{"compound": "potassium lithium telluride (KLiTe)", "space_group": "P4/nmm", "system": "biaxially strained by +2% in the (001) plane", "method": "SevenNet-l3i5 (machine-learned potential)", "strain energy Es [meV/atom]": 2.331, "average in-plane stress (σxx + σyy)/2 (tensile > 0) [GPa]": 0.598}